Calculated properties

Within HSE06 on r2SCAN geometries, an O atom (bonded to 2 Ga and 1 Zn; 3.31 Å from the defect) at an O vacancy with one H 2.1 Å away (charge -1; as H on metal; the missing O was bonded to 1 In, 1 Ga and 1 Zn; the metals nearest to the vacant site are Zn at 1.5 Å, Ga at 1.6 Å, In at 2.4 Å, Ga at 3.1 Å and Zn at 3.3 Å) in amorphous InGaZnO_x (In/Ga/Zn molar ratio 1/3/2) (remark: such values missed their lab check; a learned potential made the glass; the structure isn't a minimum in HSE06; metals trap two of the electrons, and in HSE06 such forms are almost never as stable as charge +1) is found to have a ¹⁷O QCC (C_Q) of 5.36 MHz.
Within r²SCAN, Rh_Pt at the (111) intrinsic stacking fault in Pt (platinum) in Fm-3m (remark: this method probably overstates the magnetism) is found to have a rhodium Bader net charge at the nearest site to the fault plane of 0.31 e, a nearest-neighbour distance of Rh at the site closest to the fault plane of 2.771 angstrom, a Bader charge on Rh in the bulk-like region far from the fault of 0.30 e, a d_NN(Rh) far from the fault of 2.767 angstrom and a V_rel (far from the fault) of -1.3 Å^3.
Within r2SCAN+rVV10, the reaction Ge-S + NH3 → Ge-NH2 + H-S of one molecule with one Ge-S bond in non-crystalline GeS2 (mean over 3 typical bonds) (remark: this method missed its lab check on reaction energies; a learned potential made the glass) is found to have an energy of the product minus that of the free molecule plus the empty glass of 0.59 eV.
W substituting for C in 4H-silicon carbide (4H polytype, hexagonal (h) C site, charge +3, 1 unpaired electron, W relaxed off the site, like an interstitial beside a vacancy, no free-carrier scattering, 1e20 defects/cm³) was studied in r2SCAN + T-matrix and Boltzmann transport (remark: this method missed its lab check on dopants that give free carriers; leaves out scattering by the defect's spin or reorientation), where its average inverse relaxation time for phonon-defect scattering at 2 THz (mass term only) equals 4.3 ns⁻¹, its average inverse relaxation time for phonon-defect scattering at 3 THz (mass term only) equals 52 ns⁻¹, its average inverse relaxation time for phonon-defect scattering at 4 THz (mass term only) equals 700 ns⁻¹, its average inverse relaxation time for phonon-defect scattering at 6 THz (mass term only) equals 140 ns⁻¹, its average inverse relaxation time for phonon-defect scattering at 8 THz (mass term only) equals 64 ns⁻¹ and its average inverse relaxation time for phonon-defect scattering at 12 THz (mass term only) equals 79 ns⁻¹.